{"compound": "amorphous SiO2 with 4.1 OH per nm²", "system": "reaction O-H* + MoOCl4 → O-MoOCl3* + HCl at a full inhibitor layer of (dimethylamino)trimethylsilane (bound by SiMe3(NMe2) + H* → SiC3H9* + C2H7N; 2.8 per nm²), 1.45 nm² cell, gas at 10 Pa", "method": "transition-state theory on optB88-vdW//r2SCAN+rVV10", "remark": "not checked against measurements; one patch of a glass that a learned potential made; the slab has a lower form; with estimated vibrations", "Arrhenius activation energy of the reaction from the adsorbed state (400 °C) [eV]": 2.16, "log10 of the rate constant of the reaction from the adsorbed state in s⁻¹ (400 °C)": -4.5, "log10 of the reverse rate constant in s⁻¹ (400 °C)": 3.0, "log10 of the reaction probability per collision (400 °C)": -17.1}